DFT results

GGA-PBEsol predicts that a 5-atom Sn cluster on Ru(0001), with a full layer of H in fcc hollows (unreacted with the surface) (remark: the same calculation in r2SCAN+rVV10 missed its lab check) has an energy of the heaped or upright form less the flat-lying form of 1.57 eV.

ωB97M-V/SMD//B3LYP-D4 gives intermediate IM2 in the attack of HF on In(OH)2(H2O)-PH2 (a molecular model of InP) leading to In–P cleavage in water (1 further explicit water, etchant at 1 mol/L, a path on which the metal first binds the new group; at this point: with the bond whole and a new group other than water on the metal) a In-P Wiberg bond order (bond to the leaving group) of 0.41, an intrinsic atomic orbital charge on the central In of 1.50 e, an intrinsic atomic orbital charge on the leaving P of 0.18 e and a In-F Wiberg bond order (new bond) of 0.40.

HSE predicts that the O–Sn complex (O_i–Sn_Hf) in baddeleyite-type HfO2 (charge -1, spin 1/2, about C1 symmetry, nucleus: Hf with 7 O at 2.04 to 2.25 Å, 3.19 Å from the atom with the most spin) (remark: this charge is never the stable one; the isotropic part lacks core polarization) has an isotropic ¹⁷⁷Hf hyperfine coupling a of -10.6 MHz and an axial ¹⁷⁷Hf hyperfine coupling b (A∥ = a + 2b) of -0.38 MHz.

harmonic transition-state theory on rev-vdW-DF2 predicts that the reaction Mo(CH2CHCH2)Cp(CO)2* → Mo(cyclo[CCHCHCHCH])(CH2CHCH2)(CO)2* + H* on Mo(321) precovered with 10.8 NH per nm² (periodic surface cell of 1.67 square nanometres) (remark: this method missed its lab check on clean surfaces' barriers; an adsorbed state may be short-lived; it may split as it lands; the barrier may be far too high, as the top wasn't joined to the reactant; no saddle, as the path falls straight to the products; may be too fast, as any rise to the separated fragments isn't counted) has a log10 of the forward rate constant in s⁻¹ (200 °C) of 5.5, a log10 of the forward rate constant in s⁻¹ (300 °C) of 6.5 and a log10 of the forward rate constant in s⁻¹ (400 °C) of 7.2.

RPBE on r²SCAN geometries predicts that an B atom inserted into amorphous TiSi (seeded in the largest open-volume sites and relaxed, site-averaged) (remark: not checked against measurements; a learned potential made the glass; the glass settled further at some sites) has a solution energy (against bulk B) of 0.07 eV.

HSE gives the Na–S complex (Na_i–S_O) in α-quartz SiO2 (charge 0, spin 1/2, about C1 symmetry, nucleus: O with 2 Si at 1.59 to 1.70 Å and 1 Na at 2.17 Å, 1.7 Å from the atom with the most spin) a principal ¹⁷O hyperfine value (smallest in size) of -27.3 MHz, a principal ¹⁷O hyperfine value (middle in size) of -27.6 MHz, a principal ¹⁷O hyperfine value (largest in size) of -34.1 MHz and a core-polarization part of the isotropic ¹⁷O hyperfine coupling of 1.00 MHz.

ωB97M-V/C-PCM//B3LYP-D4 gives the reaction of water with Ge(OH)3-OSiH3 (SiGe oxide cluster model) that breaks the Ge–O bond in aqueous solution (associative mechanism, in pure water, 4 extra water molecules treated explicitly) (remark: this method missed its lab check) a Gibbs energy of the reactant complex relative to the separated reactants (25 °C) of 14.9 kJ/mol, a Gibbs energy of the first intermediate relative to the separated reactants (adduct, 25 °C) of 37.3 kJ/mol, a Gibbs energy of the second intermediate relative to the separated reactants (adduct, 25 °C) of 59.4 kJ/mol, a Gibbs energy of the third intermediate relative to the separated reactants (adduct, 25 °C) of 47.3 kJ/mol and a Gibbs energy of the product complex relative to the separated reactants (25 °C) of 31.3 kJ/mol.

ωB97M-V//ωB97X-D3(BJ) predicts that the gas-phase dissociative ionization e⁻ + MnEt(CO)4 → MnEt(CO)3⁺ (rearranged) + CO + 2 e⁻ (remark: not checked against measurements; far from the other functionals; a ground state's spin is unsure) has a thermochemical threshold energy at 0 K of 8.20 eV.